First-principles data

With r2SCAN meta-GGA, we obtain for the (10-10) surface of YZnGe (space group P63/mmc) (ending in 0.5 Y (out of 2 Y) over Zn (out of ZnGe), Ge (out of ZnGe), 1.5 Y (out of 2 Y) and ZnGe) a specific surface energy of 1.58 J/m^2.

With r2SCAN+rVV10, we obtain for the (101̄) face of C₈H₁₁NO₇ (space group P1̄) (H-terminated, with H₂O beneath) a specific surface energy of 0.18 J/m^2.

With r2SCAN meta-GGA, we obtain for the (10-10) surface of wurtzite GaAs (space group P63mc) (ending in GaAs over GaAs) a specific surface energy of 0.61 J/m^2. Experimentally, GaAs (F-43m) has a surface energy of 0.73 J/m² (single crystal, (110) face, indentation bend fracture).

With r2SCAN meta-GGA, we obtain for the (101̄0) face of Zn₃MgSc₂ (space group P3̄m1) (terminated by a half layer of MgZn, with ScZn beneath) a specific surface energy of 1.43 J/m^2.